| formula | space group | case | method | remark | result |
|---|---|---|---|---|---|
| Co4SiP | Pmn21 | - | r2SCAN | - | density ρ 7.57 g/cm^3; formation energy with respect to competing phases 52 meV per atom; cohesive energy per atom 4.83 eV/atom; DOS at the Fermi level 0.24 per eV per atom |
| GaNiSi | F-43m | - | r2SCAN | - | density ρ 6.26 g/cm^3; cohesive energy per atom 4.41 eV/atom; DOS at the Fermi level 0.30 per eV per atom |
| V2Ti2Ga2N3 | P-3m1 | - | r2SCAN | - | volume per atom 11.3 Å3/atom |
| NbN on nitride planes Al·Al·Al·Al·Al·Al·Al·Al on GaN at −1.9% strain, In in channel plane 3 | - | - | Our DFT code (LDA) | planes in order from the GaN | sheet carrier density 20.6 10¹²/cm²; minimum nitride-plane buckling 0.58 Å; 2D electron gas depth 5.59 Å; subband splitting energy 1.16 eV |
| SiO2: α-quartz with 3 Ge and 1 O added, and 3 Si removed, in charge state −2, structure 19a4a7 | - | - | r2SCAN | - | net change in energy since the start -1.12 eV |
| CuSe (copper(II) selenide) | R-3m | (0001)-oriented surface | r2SCAN | - | surface energy γ 0.06 J/m2 |
| Mo³⁺:Cs2NaInBr6 | - | - | Our DFT code and PySCF (periodic CASCI) | - | ²E level 1.133 eV; ⁴T_2 absorption band maximum 2.260 eV; energy difference between the ⁴T_2 absorption and emission maxima 0.507 eV; luminescence energy 1.133 eV |
| Ni6Mg2B | Fm-3m | (111)-oriented surface | r2SCAN | - | surface energy γ 2.11 J/m2 |
| Ir4Cd2B3 | Amm2 | (001) surface | r²SCAN+rVV10 | - | surface energy γ 0.97 J/m2 |
| WS2: monolayer WS2 with 1 S and 3 H added, structure a9f74e | - | - | Our DFT code (PBEsol) | - | net change in energy since the start -1.44 eV |
| NdCoSi3 | I4mm | - | r2SCAN | - | volume per atom 16.2 Å3/atom |
| Zr2AsS2 | R-3m | - | r2SCAN | - | volume per atom 22.6 Å3/atom |